DFT results

[CAM-B3LYP] wurtzite CdS (space group P63mc), Ti substituting for Cd, 5.56% Ti: largest spin moment on one atom = 1.596 μB
[HSE06] CaFeO2Cl (space group C2/m, monoclinic) (remark: not the ground state): largest spin moment on one atom = 4.038 μB
[HSEsol] Ta3MnSe8 (space group Imm2, orthorhombic) (remark: not the ground state): largest spin moment on one atom = 3.697 μB
[HSE06] Nb2MoSe4Te2 (space group P3m1): largest spin moment on one atom = 0.726 μB
[HSE03] V2Sn3S10 (space group C2/m, monoclinic), nanosheet, 1 layer (remark: doubtful: the cells may be in different spin or electronic states, so their differences needn't come from the stated change): largest spin moment on one atom = 1.203 μB
[PBEsol] Mn2InTaO6 (space group R3): largest spin moment on one atom = 4.104 μB
[r2SCAN+rVV10] BaRhSbO6 (space group P312, trigonal): largest spin moment on one atom = 1.095 μB
[LDA+U] VOCl (space group Pmmn), sheet, 1 layer: largest spin moment on one atom = 1.856 μB
[HSE06] rubidium tetrachlorochromate(II) (space group I4/mmm, tetragonal), (100) surface plane, 7.4 Å film: largest spin moment on one atom = 3.624 μB
[TM] lithium hexafluorohafnate (space group P-31m, trigonal), neutral H at an interstitial site (H_i), 27-atom cell (remark: doubtful: the cell's symmetry or starting geometry may have kept it from a lower structure): largest spin moment on one atom = 0.290 μB
[r2SCAN] magnesium cyanamide (space group R-3m, rhombohedral), W incorporated on the Mg sublattice (W_Mg), 1 in 13 (remark: doubtful): largest spin moment on one atom = 1.272 μB
[mTASK] Al2V2O7 (space group C2/c, monoclinic): largest spin moment on one atom = 1.189 μB
[HISS] KMoPO5Cl (space group P4/nmm), (100) surface, 6.4 Å film: largest spin moment on one atom = 0.508 μB
[SCAN0] In12Ga3SiN14 (space group I-4, tetragonal): largest spin moment on one atom = 0.178 μB
[LDA] In4Ga3AlP8 (space group Pm), neutral In vacancy (site 1 of 4), 32-atom cell: largest spin moment on one atom = 0.620 μB
[HSE06] KLi2NiO2 (space group I4/mmm, tetragonal): largest spin moment on one atom = 0.913 μB
[r2SCAN] Mn2AlO6, (10-10)-oriented film, about 8 Å thick (on the ordered crystal's own axes), with Cr for the outermost Mn (remark: doubtful): largest spin moment on one atom = 2.418 μB
[r2SCAN+rVV10] MnPt2Se6 (space group C2/m, monoclinic): largest spin moment on one atom = 3.362 μB
[r2SCAN] beta1-potassium hexafluorouranate(IV): largest spin moment on one atom = 1.944 μB
[r2SCAN] CaIr2O6 (space group P-31m, trigonal), (11-20) surface plane, 7.9 Å film: largest spin moment on one atom = 0.625 μB
[HSE06] CsKNaUCl6 (space group F-43m, cubic): largest spin moment on one atom = 2.912 μB
[r2SCAN] Ca2Mn2O2SSe (space group P1): largest spin moment on one atom = 3.953 μB
[HSE12] β-cobalt pyrophosphate, (110) surface plane, 15.0 Å film: largest spin moment on one atom = 2.753 μB
[r2SCAN] KAgReBr6 (space group P312, trigonal): largest spin moment on one atom = 2.481 μB